r2SCAN-D4/SMD//B3LYP-D4 run on reaction in which H2O2 in water oxidizes the silicon–tin bond of the SiGeSn model cluster Si(OH)3-SnH3, 1 M etchant, +3 explicit H2O, multi-step oxidation (remark: this method missed its lab check) finished: Gibbs energy of the reactant complex relative to the separated reactants (25 °C) = 18.1 kJ/mol, Gibbs energy of the first intermediate relative to the separated reactants (adduct, 25 °C) = 53.0 kJ/mol, Gibbs energy of the second transition state relative to the separated reactants (Si-Sn breaks and H transfer, 25 °C) = 54.2 kJ/mol, Gibbs energy of the second intermediate relative to the separated reactants (with the bond broken and a new group on the center, 25 °C) = 20.8 kJ/mol, Gibbs energy of the third transition state relative to the separated reactants (Sn-O forms, O-O breaks and H transfer, 25 °C) = 27.3 kJ/mol, Gibbs energy of the product complex relative to the separated reactants (25 °C) = -456.5 kJ/mol
r2SCAN+rVV10 run on a shorted capacitor of tetragonal (P4mm) BaTiO3 (001) between RuO2-ended SrRuO3(001) electrodes, 17 cation planes thick, ending in BaO, at -2% biaxial strain, cubic perovskite SrRuO3 strained to fit the film, abrupt single-domain model (remark: not checked against measurements) finished: out-of-plane strain in the film's middle (relative to the bulk at the same in-plane lattice) = -1.1 %, mean out-of-plane polar cation-anion offset in the bulk = 0.20 Å
RPBE//rev-vdW-DF2 run on bond scission of adsorbed SiH3N(CH3)2 that gives N(CH3)2* and SiH3* on the Si-terminated (10-12) surface of NbSi2 (remark: not checked against measurements) finished: reaction energy (each species adsorbed separately) = -0.23 eV
r2SCAN ΔSCF on r2SCAN+rVV10 geometries run on Si0.5Ge0.5(100)-(2×1), with one H on each dimer atom, surface Ge atom (bonded to H and 3 Si; level with the surface's top heavy atom) (remark: one random arrangement of the alloy; a 3p hole stands in for the 3d one) finished: core-level Ge 3d5/2 binding energy (from the vacuum level, calibrated to one measured line) = 33.86 eV, core-level Ge 3d5/2 binding-energy shift (relative to the substrate's own line) = 0.22 eV, initial-state part of the Ge 3d5/2 shift (relative to the substrate's own line) = -0.03 eV, final-state (screening) part of the Ge 3d5/2 shift (relative to the substrate's own line) = 0.25 eV
DFT-r2SCAN run on tetragonal NTi2 (P42/mnm, no. 136), Sn diffusing by the vacancy mechanism, substituting for Ti, as a complex with a vacant Ti site (remark: not checked against measurements; the host rearranges differently round the pair and the lone vacancy) finished: solute-vacancy binding energy (positive if they attract) = 1.64 eV
DFT (LDA) run on wurtzite-type AlN with boron on 16.7% of the cation sites, filling adjoining basal planes sequentially, unstrained single-domain Al40B8N48 supercell (remark: the same calculation in r2SCAN+rVV10 missed its lab check) finished: piezoelectric constant d33 = 5.9 pm/V, piezoelectric constant d31 = -2.3 pm/V, piezoelectric constant d15 = -3.4 pm/V, piezoelectric constant d33,f of a clamped film (along c) = 4.50 pm/V
r2SCAN + harmonic transition-state theory run on near-interface C dangling bond (top-layer C_Si, three C–C back bonds) in model 4 of polar-face 4H-SiC/SiO2, 0.9 Å into the 4H-SiC from interface 1, the Si face, (0001), of 4H-SiC against SiO2, total charge 0, reaction: C-H → bare C + H on a nearby anion (remark: one path at one site in one model; only H's modes are counted, with one too many at the saddle; no tunnelling; the same calculation in HSE06 missed its lab check) finished: kinetic isotope effect on the forward rate, hydrogen over deuterium (at 125 °C) = 1.8, kinetic isotope effect on the forward rate, hydrogen over deuterium (at 400 °C) = 1.4
DFT-r2SCAN run on amorphous InGaZnO4 (cooled at 270 K/ps), O atom (bonded to 4 Zn; 2.83 Å from the defect) at an O vacancy holding one H (charge -1; as H on metal; the missing O was bonded to 1 In, 1 Ga and 2 Zn; nearest metals Ga at 1.9 Å, Zn at 2.1 Å, In at 2.3 Å, Ga at 2.4 Å and Zn at 2.5 Å) (remark: not checked against measurements; a learned potential made the glass; metals trap two of the electrons, and in HSE06 such forms are almost never as stable as charge +1; without the cell's charged background, about 0.2 eV higher per unit of positive charge; with the core hole its sign may differ) finished: initial-state O 1s binding-energy shift (relative to its element's mean in the defect-free film) = -0.11 eV, initial-state O 1s binding-energy shift (relative to the same atom without the defect) = 0.17 eV
DD-PBE0 on HSE06 geometries run on monoclinic O2Zr (P21/c, no. 14), F-H pair (F_i–H_i), charge -1, spin 1/2, about C1 symmetry, nucleus: Zr with 7 O at 2.05 to 2.28 Å, 5.74 Å from the atom with the most spin (remark: not checked against measurements; this charge is never the stable one) finished: quadrupole coupling eQVzz/h of ⁹¹Zr = -22.9 MHz
PBEsol + defect scattering theory run on orthorhombic PtSi (Pnma, no. 62), off-center substitutional O at the Pt site (remark: not checked against measurements; the crystal distorts easily, so it may depend on the cell) finished: residual resistivity in the dilute limit (averaged over directions) = 35.6 μΩ cm per at.%, residual resistivity in the dilute limit (along a) = 29.8 μΩ cm per at.%, residual resistivity in the dilute limit (along b) = 34.2 μΩ cm per at.%, residual resistivity in the dilute limit (along c) = 42.8 μΩ cm per at.%
transition-state theory on r2SCAN+rVV10 run on clean (001) surface of C54-TiSi2, tricarbonyl(trimethylenemethane)ruthenium adsorbed on a full inhibitor layer of acetylacetone (enol) (bound by Hacac → C5H7O2* + H*; 2.6 per nm²), less one molecule per cell,, 1.57 nm² periodic slab, gas held at 10 Pa (remark: not checked against measurements; the slab has a lower form; with estimated vibrations) finished: log10 of the equilibrium fractional coverage by the intact molecule, ignoring reactions (250 °C) = -0.2
ωB97M-V//ωB97X-D3(BJ) run on gaseous Cu(O2CH)2⁺, singlet, cation of: bis(formato)copper finished: electronic energy of the triplet relative to the singlet = 0.43 eV
RPBE//rev-vdW-DF2 run on Al(CH3)_ads + H_ads → Al_ads + CH4_ads on aluminum-terminated Al3Ti(110) (remark: a lower path, on which other bonds change too, may exist) finished: activation barrier from the separately adsorbed reactants = 1.78 eV
RPA@PBEsol//r2SCAN+rVV10 run on SiMe3(OMe) adsorbed on amorphous SiO2 with 4.1 OH per nm², associative (non-dissociative) adsorption at 0.69 nm⁻² (remark: not checked against measurements; one small patch, and a learned potential made the glass; the surface is metastable, as it has a lower form) finished: adsorption energy (negative if bound) = -0.81 eV
r2SCAN ΔSCF run on amorphous indium gallium zinc oxide with an atomic ratio of In:Ga:Zn = 1:3:6, Ga atom (with a share of the trapped electrons; neighbours O at 1.82, 1.90 and 1.92 Å; nearest metal Ga at 2.36 Å; 2.64 Å from the defect) at an O vacancy (charge 0; the missing O was bonded to 1 Ga and 3 Zn; nearest metals Zn at 2.1 Å, Zn at 2.1 Å, Zn at 2.5 Å, Ga at 2.6 Å and Ga at 3.1 Å) (remark: not checked against measurements; a learned potential made the glass) finished: core-level Ga 2p binding-energy shift (relative to its element's mean in the defect-free film) = -0.46 eV
ωB97M-V//ωB97X-D3(BJ) run on H⁻ formation from gaseous GaHCl by electron-induced ion-pair dissociation, leaving GaCl⁺ (remark: not checked against measurements) finished: thermochemical threshold energy at 0 K = 10.08 eV
rev-vdW-DF2 run on CH3C(O)NCH adsorbed on the Ru(0001) surface finished: C-O bond length within the adsorbate = 1.26 Å
B2GP-PLYP-D3(BJ)//ωB97X-D3(BJ) run on gas-phase dissociative electron attachment e⁻ + In(MeCp)Me2 → InMe2⁻ + MeCp (remark: not checked against measurements) finished: thermochemical threshold energy at 0 K = 1.39 eV
PBE0-D3(BJ) on r2SCAN+rVV10 geometries run on amorphous SiN:H containing 20 at.% hydrogen (modeled as Si44N62H26), reaction Si-H + H2 → Si-H + H2 of one molecule with one Si-H bond, one typical 1.47 Å Si–H bond, bonded neighbours: 1 H and 3 N for the target Si, 1 Si for the outgoing H (remark: the glass is a bond-switching model) finished: computed gap of the cell at Γ (before the molecule comes) = 6.01 eV, computed gap of the cell at Γ (with the molecule beside it, before it reacts) = 6.06 eV, computed gap of the cell at Γ (at the transition state) = 5.58 eV, computed gap of the cell at Γ (in the product) = 6.01 eV
r2SCAN+rVV10 run on glassy Al2SiO5, reaction Al-O + HF → Al-F + H-O of one molecule with one Al-O bond, post-reaction configuration for one typical 1.8 Å bond, original first shell of the attacked Al: 4 O, of the leaving O: 3 Al at 123° and 127° to the bond (remark: a learned potential made the glass; other bonds change too; the molecule falls apart with no barrier; the attacked bond doesn't fully break) finished: distance from the attacked Al to the leaving O = 2.00 Å, distance from the attacked Al to the molecule's F = 1.87 Å, distance from the molecule's F to the transferred H = 2.40 Å, distance from the leaving O to the transferred H = 1.01 Å
r2SCAN+rVV10//rev-vdW-DF2 run on CH2CCHCCH2* → CH2CCHCCH* + H* on Ni/Si-terminated NiSi(111) (remark: not checked against measurements) finished: reaction energy (each species adsorbed separately) = -0.23 eV
ωB97M-V/SMD//B3LYP-D4 run on In–P bond cleavage in In(OH)2(H2O)-PH2 (a cluster model of InP) by HF in aqueous solution, no further explicit waters, etchant at 1 mol/L, a path on which the metal first binds the new group (remark: this method missed its lab check; the metal has fewer neighbors than in many solids, so may react far more easily than its film; the metal may hold too few waters; ωB97M-V's barriers on metals are below measured ones) finished: Gibbs energy barrier at 25 °C (largest rise from the reactants or any minimum reached first, even off the path) = 105.1 kJ/mol, log10 of the Eyring rate per bond in s⁻¹ (25 °C, 1 mol/L of etchant) = -5.6
PBEsol on r2SCAN+rVV10 geometries run on freestanding HfO2 membrane with (011) faces and 8 cation layers, derived from the polar oIII polymorph (Pca2_1), polar c axis, coverage of 3 NH3 per 37 Å² on each face (remark: not checked against measurements) finished: energy of the crystal that it was cut from relative to the bulk monoclinic (P21/c) phase = 60.0 meV per cation
scalar-relativistic ωB97M-V run on an isolated pair of neutral Ba and Tl atoms, lowest electronic state found, head-on collision, by centre-of-mass energy (remark: not checked against measurements) finished: distance of closest approach (at 300 eV) = 1.054 Å, distance of closest approach (at 1000 eV) = 0.790 Å, distance of closest approach (at 3000 eV) = 0.580 Å
RPBE//rev-vdW-DF2 run on step Zn(C2H5)(ad) + H(ad) → C2H6(ad) + Zn(ad) on the Cu (111) facet finished: activation barrier from the separately adsorbed reactants = 1.67 eV
ωB97M(2)//PBE0-D3(BJ) run on gas-phase reaction ZrI(OMe)3 → ZrI(OMe)2 + OMe (remark: not checked against measurements) finished: bond dissociation enthalpy at 298 K = 475.8 kJ/mol
DFT-r2SCAN run on amorphous In-Ga-Zn oxide (In:Ga:Zn = 3:1:2), O atom (bonded to 3 In and 2 Zn at 2.01 to 2.53 Å), defect-free, quenched sample 6 (remark: such values missed their lab check; a learned potential made the glass; the sign means little, as η is near 1) finished: quadrupole coupling C_Q of ¹⁷O = -2.39 MHz, field-gradient asymmetry η = 0.96
B2GP-PLYP-D3(BJ)//ωB97X-D3(BJ) run on PbF2⁺ + F + 2e⁻ channel in electron ionization of gaseous PbF3 (remark: not checked against measurements) finished: thermochemical threshold energy at 0 K = 12.83 eV
r2SCAN ΔSCF on r2SCAN+rVV10 geometries run on Ir(111)-(2×2) with 0.25 ML of O in fcc sites, surface Ir atom (bonded to 9 Ir, and to 2 C of the adsorbate; 1.1 Å below the adsorbate-free surface's top heavy atom; one of 2 alike) beside intact adsorbed benzene, adsorbate coverage of 0.98 per nm² (remark: its lab check passed, but had no case like this; a bond of the surface opens) finished: core-level Ir 4f7/2 binding energy (from the Fermi level, calibrated to one measured line) = 60.70 eV, core-level Ir 4f7/2 binding-energy shift (relative to the substrate's own line) = -0.11 eV, initial-state part of the Ir 4f7/2 shift (relative to the substrate's own line) = -0.27 eV, final-state (screening) part of the Ir 4f7/2 shift (relative to the substrate's own line) = 0.16 eV
DFT-HSE06 run on model 3 of the SiO2/Si(001) interface, O atom (bonded to 3 Si at 1.75 to 1.82 Å; 2.1 Å from the defect's centre; 2.1 Å into the Si from the interface) at a regular Si-Si bond with added H (charge +1; 1.1 Å into the Si from the interface) in a stack (remark: one small model of the interface; the named bond stays whole, and another breaks) finished: intrinsic-atomic-orbital (IAO) charge of O (ground state) = -0.80 e
r2SCAN on r2SCAN+rVV10 geometries run on organosilicate glass (SiCOH) with CH3/Si = 2/3 (Si27C18O45H54 model), one NH3 molecule, lowest-energy site in one cell, centered 2.29 Å from the nearest atom of the pristine glass, shortest contact N–Si 2.03 Å (remark: not checked against measurements; the glass is a bond-switching model) finished: solution energy (from the free gas, negative if bound) = -0.29 eV
DFT-HSE06 run on interstitial H near the interface of Hf0.5Zr0.5O2/SiO2 on Si(001), 1.5 Å into the amorphous Hf0.5Zr0.5O2 from interface 3, the second interface of SiO2 with Hf0.5Zr0.5O2, bonded to 1 O at charge +1, bonded to 1 Hf at charge -1 (remark: one site in one model) finished: net spin moment (charge state -1) = 0.00 μB, length of the H atom's shortest bond, to Hf (charge state -1) = 1.816 Å, intrinsic atomic orbital (IAO) charge of the H atom (charge state -1) = -0.29 e